DFT results

α-cristobalite SiO2(101) with 4.9 single silanols per nm², Cl atom (in ClH2NOV; bonded to V) of the adsorbed product of the step O-VOCl2* + NH3 → O-VOCl(NH2)* + HCl (earlier: VOCl3 binds at O-H and loses Cl as HCl), coverage 0.61 per nm² by r2SCAN ΔSCF on r2SCAN+rVV10 geometries (remark: its lab check passed, but had no case like this; the product may have lower forms) => core-level Cl 2p3/2 binding energy (from the vacuum level of the adsorbate-free surface, calibrated to one measured line) 204.94 eV